Calculated properties

| Compound | System | Theory | Remark | Hf 4f7/2 relative binding energy (substrate line set to zero) [eV] |
|---|---|---|---|---|
| (-111)-oriented monoclinic HfO<sub>2</sub> after surface hydroxylation (2.3 × 10¹⁴ terminal and 2.3 × 10¹⁴ bridging OH groups/cm²) | surface Hf atom (bonded to 6 O, and to O of the adsorbate; 1.8 Å below the adsorbate-free surface's top heavy atom; one of 2 alike) beside reacted acetylacetone (enol) (split into C5H7O2 (on Hf) and H (on O)), surface concentration Γ = 0.76 nm⁻² | HSE06 ΔSCF on r²SCAN+rVV10 geometries | its lab check passed, but had no case like this; other products may be lower; less sure for a transition metal in a compound | 0.13 |